ordered In0.5Ga0.5Te, 2D form by r2SCAN+rVV10 → conduction-band effective mass 0.29 m_0
cubic CsPbBr3 [Pm-3m], +1.5% uniaxial strain along [110] by LAK (remark: doubtful: the result may have an error that comes from the set-up or the analysis) → conduction-band effective mass 0.27 m_0
HfZrO4 [P-4m2], +1% uniaxial strain along [001] by DFT-r2SCAN → conduction-band effective mass 0.95 m_0
Ba3Ti2SnO9 [Cmmm] by LAK → conduction-band effective mass 2.27 m_0
ordered W0.75Mo0.25O3 [I4mm], -2.4% (001) biaxial strain by DFT-PBEsol (remark: doubtful) → conduction-band effective mass 0.23 m_0
AgAsF4 [Cmmm] by DFT-PBEsol → conduction-band effective mass 0.87 m_0
h-boron nitride, ε_[11-20] = -1%, uniaxial by DFT (LDA) → conduction-band effective mass 0.52 m_0
Li6AsPO8 [P23] by mBJ → conduction-band effective mass 0.88 m_0